First-principles data

NaCl-type indium arsenide, silver-for-indium substitution, 1 in 16 / rev-vdW-DF2 (remark: doubtful: it includes the strain energy of another functional's geometry) / substitution energy: 0.7 eV